First-principles data

Crystal & System & Method & d(V–OH) [Å] & Shortest V–OH2 bond length [Å] & Longest V–water bond distance [Å] \\
\hline
V(OH)$_2$(H$_2$O)$_4$⁺ (aq) & octahedral, S = 1 & B3LYP-D4/C-PCM with no outer waters & 1.864 & 2.121 & 2.183 \\